Simulation summary

an AB-type thermal ALD process for Ir on Ir(111) (A = Ir(C$_2$H$_4$)$_2$(acac), B = N$_2$O) (doses: 10 Pa for 2 s then 100 Pa for 10 s, with 5 s purges, acac: acetylacetonate) was studied in a mean-field microkinetic model on optB88-vdW//rev-vdW-DF2 (worse than guessing on published processes) (remark: this model missed its lab check; depends on steps whose barriers are unknown; the model has no sink for the precursor's carbon, so any that stays limits growth; self-limited growth, with solid C favoured), where its net growth per cycle of iridium at a deposition temperature of 200 °C equals 1.2 atoms/nm².
thermal ALD of IrSi on Si-terminated IrSi(011) (axes b < a < c) from IrCp(CO)2, then SiHCl3, then H2 (doses: 10 Pa for 2 s then 100 Pa for 10 s then 100 Pa for 10 s, with 5 s purges) was studied in a mean-field microkinetic model on RPBE//rev-vdW-DF2 (worse than guessing on published processes) (remark: this model missed its lab check; growth from the precursor alone may be false; the precursor already loosens a ligand as it lands; the model has no sink for the precursor's carbon, so any that stays limits growth; some by-products' volatility is assumed; unlimited, CVD-like growth from an endless supply of gas, with solid C favoured), where its net growth per cycle of iridium at a deposition temperature of 400 °C equals 0.70 atoms/nm² and its net growth per cycle of silicon at a deposition temperature of 400 °C equals 0.69 atoms/nm².